Computed values

crystal & space group & case & method & remark & result \\
\hline
w-boron nitride & - & (10$\bar{1}$0) slab, 4.4 Å film & PBE & - & average nearest-neighbor distance ⟨d$_{NN}$⟩ 1.424 Å; separation of the film's two opposite outermost atomic planes 4.042 Å; minimum distance between any two atoms 1.424 Å \\
FePtSi$_2$ & #4 & (001) slab, 14.0 Å film & PBEsol & doubtful & average nearest-neighbor distance ⟨d$_{NN}$⟩ 2.344 Å; separation of the film's two opposite outermost atomic planes 12.84 Å; minimum distance between any two atoms 2.280 Å \\
Ge$_5$C & #156 & (11$\bar{2}$0) slab, 7.5 Å film & r2SCAN & - & average nearest-neighbor distance ⟨d$_{NN}$⟩ 2.203 Å; separation of the film's two opposite outermost atomic planes 6.824 Å; minimum distance between any two atoms 1.891 Å \\
BiSbSeTe$_2$ & #160 & two-dimensional (2D) nanosheet, 3 layers & PBE+D3(BJ) & - & average nearest-neighbor distance ⟨d$_{NN}$⟩ 3.009 Å; height difference Δz between the highest and lowest atoms 26.89 Å; average layer-to-layer distance 9.876 Å \\
CaMgTe$_2$ & #156 & (11$\bar{2}$0) slab, 9.5 Å film & PBEsol & - & average nearest-neighbor distance ⟨d$_{NN}$⟩ 2.812 Å; separation of the film's two opposite outermost atomic planes 7.778 Å; minimum distance between any two atoms 2.715 Å \\
In2GaPAs2 & P3m1 & (11-20) surface, 6.2 Å film & PBEsol & - & average nearest-neighbor distance ⟨d$_{NN}$⟩ 2.491 Å; separation of the film's two opposite outermost atomic planes 4.838 Å; minimum distance between any two atoms 2.425 Å \\
β-Si3N4 & P63/m & (0001) surface, 4.4 Å film & PBEsol & - & average nearest-neighbor distance ⟨d$_{NN}$⟩ 1.676 Å; separation of the film's two opposite outermost atomic planes 3.635 Å; minimum distance between any two atoms 1.619 Å \\
SrSnP & #129 & (100) slab, 6.5 Å film & PBEsol & - & average nearest-neighbor distance ⟨d$_{NN}$⟩ 2.619 Å; separation of the film's two opposite outermost atomic planes 4.288 Å; minimum distance between any two atoms 2.417 Å \\
Zr$_2$Ga & #140 & (100) slab, 13.2 Å film & PBEsol & - & average nearest-neighbor distance ⟨d$_{NN}$⟩ 2.742 Å; separation of the film's two opposite outermost atomic planes 11.36 Å; minimum distance between any two atoms 2.694 Å \\
Rb2Se3 & Cmc21 & (110) surface, 12.5 Å film & PBEsol & - & average nearest-neighbor distance ⟨d$_{NN}$⟩ 2.784 Å; separation of the film's two opposite outermost atomic planes 11.51 Å; minimum distance between any two atoms 2.379 Å \\
dhcp cobalt & - & (0001) slab, 13.9 Å film & PBEsol & - & average nearest-neighbor distance ⟨d$_{NN}$⟩ 2.411 Å; separation of the film's two opposite outermost atomic planes 11.85 Å; minimum distance between any two atoms 2.392 Å \\
WMo & P21/m & (001) surface, 5.1 Å film & PBEsol & - & average nearest-neighbor distance ⟨d$_{NN}$⟩ 2.482 Å; separation of the film's two opposite outermost atomic planes 3.454 Å; minimum distance between any two atoms 2.482 Å \\